According to DFT-HSE06, a neutral Co vacancy (next to 6 Co, 2 Mo, 1 Ni and 3 Ta) in Ta2MoCo8Ni [P3m1] (36-atom cell) has a maximum local spin moment of 2.050 μB.

According to HISS, Ag3Cu2 [I4/mmm] (remark: doubtful) has an electronic DOS in a window of about ±0.4 eV centered on the Fermi energy of 0.184 states/eV per atom.

According to PET-OMat-S (machine-learned potential), Hf4Zr3ScAl12 [P1] has an E_f of -0.46 eV/atom.

At the PET-OMAD-S (machine-learned potential) level, triclinic ordered Zn2MgIn0.25Ga0.75 [No. 2] shows a G_VRH of 12.24 GPa, a polycrystalline Young's modulus (Hill) of 33.98 GPa, a largest normal-mode wavenumber at the simulation cell's Brillouin-zone center of 278.0 1/cm, a ν (Hill average) of 0.388, a longitudinal wave velocity of the polycrystalline aggregate of 3.398 km/s and a polycrystalline transverse sound velocity of 1.456 km/s.

According to PET-OMAD-S (machine-learned potential), a Zn substitutional on In (8-fold site) in rhombohedral Y-In compound Y3In4 [No. 148] (1 in 16) has a ΔE_sub of 0.29 eV.

At the DFT-HSE06 level, a (10-10) slab of Fe-Ga compound Fe3Ga (about 13 Å thick, with Ni for the outermost Fe) (remark: doubtful) shows a workfunction of 4.66 eV.

According to DFT-PBEsol, the (010) surface of WMo2Ge6 [Immm] (16.4 Å film) has a surface formation energy of 1.77 J/m².

According to DFT-HSE06, the (010) surface of Sr2Ag2In [C2/c] (6.1 Å film) has a theoretical band gap E_g of 0.00 eV.